compound; symmetry; case; functional; remark; surface formation energy [J/m²]
In2SbSe; P4/mmm; (110) surface; RPBE; -; 0.11
TiRhSi; Pnma; (201) surface; r2SCAN meta-GGA; -; 2.37
(11-20) bismuth arsenide surface; R3m, #160; -; r²SCAN+rVV10; -; 0.73
(010) La3AgN surface; Cmcm, #63; -; r2SCAN meta-GGA; -; 0.84
(01-11) NiCu2 surface; P-3m1, #164; nonmagnetic calculation; DFT (PBEsol); -; 1.91
(001) Fe2Ni5Ga surface; Fmmm, #69; -; r2SCAN meta-GGA; -; 2.21
SrZn2N2; P-3m1; (10-11) surface; r2SCAN meta-GGA; -; 0.71
HfNb5C6; C2/m; (10-1) surface; r2SCAN meta-GGA; -; 1.64
(113) ordered Mg0.5Zn0.5S surface; P-4m2, #115; -; r²SCAN+rVV10; -; 0.90
(010) CsAsTeO6 surface; Imma, #74; -; r2SCAN meta-GGA; may be polar; 0.89
(151) HfTaB3 surface; Cmcm, #63; -; r2SCAN meta-GGA; -; 3.29
(10-10) epsilon-tantalum(III) nitride surface; P-62m, #189; -; r²SCAN+rVV10; -; 3.64
Mo3Al2N; P4132; (221) surface; r2SCAN meta-GGA; -; 1.97
V5GaC2; Immm; (121) surface; r2SCAN meta-GGA; -; 2.67
(100) gamma-bismuth tin oxide surface; -; -; r2SCAN meta-GGA; -; 1.17
(13-1) Ca7AgV8O16 surface; C2, #5; -; r2SCAN meta-GGA; -; 1.07
(011) TiNb4Mo3 surface; Pmmm, #47; -; r2SCAN meta-GGA; -; 2.72
SrGa2Al2; I4/mmm; (110) surface; r2SCAN meta-GGA; -; 0.90
(211) Cd3Zn12CoSe16 surface; I-43m, #217; -; r2SCAN meta-GGA; -; 0.64
(110) Ta18WGe11 surface; C2, #5; -; r2SCAN meta-GGA; -; 1.70
(111) SrAg26F27 surface; Fm-3m, #225; -; r2SCAN meta-GGA; -; 0.48
(12-32) NaSr3RuO6 surface; R-3c, #167; -; r2SCAN meta-GGA; -; 1.21
(010) TiW3 surface; Immm, #71; -; r2SCAN meta-GGA; -; 3.13
(110) cubic zirconium oxide sulfide surface; -; -; r²SCAN+rVV10; -; 1.16
(103) Sc3As2S surface; Immm, #71; -; DFT (PBEsol); -; 0.72
(0001) aluminium monoselenide surface; P63/mmc, #194; -; r²SCAN+rVV10; -; 0.12
(110) AgCuZnSnTe4 surface; I-4, #82; -; r²SCAN+rVV10; may be polar; 0.50
(331) fcc lanthanum metal surface; -; -; r2SCAN meta-GGA; -; 0.80
(31-1) Li2Sr2HfSe5 surface; C2/m, #12; -; r2SCAN meta-GGA; -; 0.39
(10-10) Zr5BSb3 surface; P63/mcm, #193; -; r2SCAN meta-GGA; -; 1.19
(11-24) LaRhTeO6 surface; P-31c, #163; -; r2SCAN meta-GGA; -; 1.37
(101) Cr4Re surface; I4/m, #87; -; r2SCAN meta-GGA; -; 2.98